Simulation summary

With derived from G0W0 from HSE06, we obtain for LaFeH7 (R3m) (start: HSE06) a narrowing of HSE06's gap by G0W0 of 0.03 eV.

With derived from G0W0 from HSE06, we obtain for Sr2CoH5 (I4mm) (start: HSE06) a narrowing of HSE06's gap by G0W0 of -0.61 eV.